Calculated properties

With PBE, we obtain for NaFeZr2F11 (C2/m) a ΔE_f of -3.27 eV per atom. Calculations on Co5Li2O8 (C2/m, #12) with r²SCAN+U yield a ΔE_f of -1.43 eV per atom. With r2SCAN, we obtain for TiIrO4 (Pmmm) a ΔE_f of -2.10 eV per atom. With r²SCAN+rVV10, we obtain for Na2Sr2AsCl3 (R-3m) a ΔE_f of -2.03 eV per atom. Calculations on CrLiS2 (P-3m1, #164) with r2SCAN yield a ΔE_f of -1.30 eV per atom. Calculations on Mn5Ni4F18 (P321, #150) with r²SCAN+U yield a ΔE_f of -2.65 eV per atom. Calculations on γ-Li3PS4 with r2SCAN yield a ΔE_f of -1.08 eV per atom. Calculations on WSCl4 (I4, #79) with PBE yield a ΔE_f of -0.85 eV per atom. Calculations on cubic Rb2GeF6 (Fm-3m) with r2SCAN yield a ΔE_f of -3.00 eV per atom. With r2SCAN, we obtain for KAgPtF6 (F-43m) a ΔE_f of -1.88 eV per atom. Calculations on Co2YB2C (I4/mmm, #139) with PBE yield a ΔE_f of -0.45 eV per atom. Calculations on Pt2Ta (Cmcm, #63) with PBE yield a ΔE_f of -0.75 eV per atom. With r2SCAN, we obtain for OsMnSi2 (Fm-3m, #225) a ΔE_f of -0.23 eV per atom. Calculations on NbKTeO6 (Imma, #74) with r²SCAN+rVV10 yield a ΔE_f of -2.08 eV per atom. With r2SCAN, we obtain for SnPtPrLi (F-43m, #216) a ΔE_f of -0.60 eV per atom. Calculations on SnNiY (Pnma, #62) with PBE yield a ΔE_f of -0.69 eV per atom. Calculations on Co4Mg3Ge4 (I4/mmm, #139) with r2SCAN yield a ΔE_f of -0.16 eV per atom. Calculations on Na4PtO4 (C2/m) with r2SCAN yield a ΔE_f of -1.27 eV per atom. Calculations on ScAgRb2Cl6 (Fm-3m, #225) with r²SCAN+rVV10 yield a ΔE_f of -2.12 eV per atom. Calculations on YbKF3 (Pnma, #62) with PBE yield a ΔE_f of -3.28 eV per atom. With r2SCAN, we obtain for KScW2O8 (C2/c) a ΔE_f of -2.72 eV per atom. With r2SCAN, we obtain for Ni3MgNa4O8 (R-3m, #166) a ΔE_f of -1.60 eV per atom. Calculations on Sn2RhTlS6 (C2/m, #12) with r²SCAN+rVV10 yield a ΔE_f of -0.60 eV per atom. Calculations on CsMn2F6 (Fd-3m) with r²SCAN+U yield a ΔE_f of -2.96 eV per atom. With r²SCAN+U, we obtain for FeNa2O3 (Fdd2, #43) a ΔE_f of -1.62 eV per atom. With r²SCAN+U+rVV10, we obtain for VCr2O6 (Pna21, #33) a ΔE_f of -2.25 eV per atom. Calculations on Co5CrGe2 (P4/mmm, #123) with PBE yield a ΔE_f of -0.07 eV per atom. Calculations on FeLu3O6 (Cm, #8) with r2SCAN yield a ΔE_f of -3.21 eV per atom. With r²SCAN+rVV10, we obtain for MgCaCs2F6 (Fm-3m, #225) a ΔE_f of -3.69 eV per atom. Calculations on Lu2Ir3B6 (Cmmm) with r2SCAN yield a ΔE_f of -0.70 eV per atom. Calculations on TcO4Se (C2/m, #12) (no spin) with r²SCAN+rVV10 yield a ΔE_f of -1.15 eV per atom. With r2SCAN, we obtain for NaSiAsO5 (C2/c, #15) a ΔE_f of -2.10 eV per atom.